formula & symmetry & case & method & surface formation energy [J m-2] \\
\hline
MgHgTe2 & I-42d & (001) surface & r2SCAN+rVV10 & 0.40 \\